Compound, Symmetry, System, Theory, Remark, Result
cubic RhAl (rhodium aluminide), Pm-3m, "rhodium atoms randomly occupying aluminum lattice sites, c = 11.8/100 per lattice site, or 24% relative to Al sites only", r2SCAN on PBEsol geometries, "a cell changed shape, which a film might not allow", approx. Rh share of PDOS(EF) 100 %; approx. Al share of PDOS(EF) 0.0 %
clean (110) surface of GaAs following HF adsorption to a coverage of 8.9 molecules/nm², -, 1.35 nm^2 surface supercell, HSE06//r2SCAN+rVV10, r2SCAN+rVV10 missed its lab check on level shifts, highest occupied state of the slab's upper half relative to the vacuum level -6.43 eV; local LUMO energy in the slab's upper half (vacuum level as zero) -4.45 eV